DFT-r2SCAN predicts that Cl on S's site next to interstitial H in 2H-MoS2 in P63/mmc (2H polytype, at the measured lattice, charge 0, Cs symmetry, local vibrational mode: the 3rd highest of 5, a bend or wag of H across its bonds to Mo and Cl) has an isotope shift of the harmonic wavenumber (D in place of the defect's H) of -150.3 cm-1 and a harmonic H/D wavenumber ratio (D in place of the defect's H) of 1.303.
r²SCAN+rVV10 predicts that In_2 cluster on the clean m-HfO2(-111) surface (best structure from the search, no reaction with the substrate) (remark: this method missed its lab check) has a binding energy per atom against isolated adatoms (positive if bound) of 0.22 eV, an energy to detach one atom as an isolated adatom of 0.45 eV and a binding energy per atom against free atoms (positive if bound) of 1.76 eV.
HISS gives a regular As-As bond near the Al2O3/As-terminated In0.5Ga0.5As(001) interface (1.2 Å into the In0.5Ga0.5As from interface 2, the lower As-terminated (001) face of In0.5Ga0.5As against Al2O3, total charge 0, reaction: As-As + H2O → As-OH + H-As) (remark: one path at one site in one model; an end point may not be fully relaxed; the end is hardly a minimum; not checked against measurements) an energy of the final state relative to the neutral site alone and H2O in the gas of 0.62 eV.
r²SCAN+rVV10//rev-vdW-DF2 gives the NH3 + Cl → NH2 + HCl reaction with all species adsorbed on Co(0001) (remark: not checked against measurements) a reaction energy (each species adsorbed separately) of 1.91 eV.
rev-vdW-DF2 on r²SCAN+rVV10 geometries gives the reaction Si-O + HF → Si-F + H-O of one molecule with one Si-O bond in organosilicate glass (SiCOH) with one methyl group to each Si (modelled as Si22C22O33H66) (at one 1.63 Å bond picked as typical, with the attacked Si bonded to 3 O and 1 C, and the leaving O to 2 Si at an angle of 133° to the bond) (remark: barely checked against measurements; the glass is a bond-switching model; probably about 0.2 eV too low, to judge by coupled cluster on molecules) a transition-state energy (relative to the free gas and the empty glass) of 0.88 eV and an activation barrier (from the molecule's lowest state beside the bond) of 1.12 eV.
RPBE on r²SCAN geometries gives Sb on W's site at the top of the slip by 1/2[11-1] on (112) in W in Im-3m (remark: not checked against measurements) a segregation energy (on the site nearest the fault plane, negative if bound) of -1.303 eV.
ωB97M-V without VV10//ωB97X-D3(BJ) predicts that gaseous NF2Br (name: bromodifluoroamine) has a dipole moment of 1.05 D and a mean static electronic polarizability of 5.73 Å³.
LDA on r²SCAN+rVV10 geometries predicts that a freestanding (011)-oriented monoclinic ZrO2 (P21/c) thin film with a thickness of 8 cation layers (in-plane lattice: relaxed, reference area: as cut, surfaces: bare) (remark: not checked against measurements) has a surface energy (mean of both faces) of 1.67 J/m², an energy relative to the bulk monoclinic (P21/c) phase of 492.7 meV per cation and a magnitude of the difference between its faces' vacuum levels of 0.00 eV.
ωB97M-V//ωB97X-D3(BJ) predicts that gaseous AlMe2(thf) (name: dimethyl(tetrahydrofuran)aluminium) (remark: not checked against measurements) has an adiabatic ionization energy of 4.31 eV.
PBEsol + transition-state theory with r²SCAN vibrations gives Ni2Al3 in P-3m1 (stoichiometric crystal) (remark: the same calculation in r2SCAN missed its lab check on diffusion in compounds; leaves out a mechanism that could be faster; a lower path may exist) a Arrhenius activation energy at 300 °C of the net-transport (not tracer) diffusivity of whole formula units (along c) of 3.68 eV, a log10 of the net-transport (not tracer) diffusivity of whole formula units in cm²/s at 100 °C (along c) of -50.2, a log10 of the net-transport (not tracer) diffusivity of whole formula units in cm²/s at 300 °C (along c) of -32.8 and a log10 of the net-transport (not tracer) diffusivity of whole formula units in cm²/s at 400 °C (along c) of -28.0.
rev-vdW-DF2 predicts that CH3OH(ads) on CoSi(100) with Co/Si termination (remark: this method missed its lab check) has an adsorption energy (negative if bound) of -0.83 eV and a formation energy (against CH4(g), H2O(g) and H2(g)) of 0.34 eV.
r²SCAN+rVV10//rev-vdW-DF2 predicts that an adlayer of C6H6 on Al-terminated γ-TiAl(110) (1.37 nm² cell) (remark: not checked against measurements; at best metastable in rev-vdW-DF2; a forced packing, past saturation; the slab's lower magnetic state isn't used) has a mean adsorption energy per adsorbate (negative if bound) (4.4 per nm²) of 1.26 eV.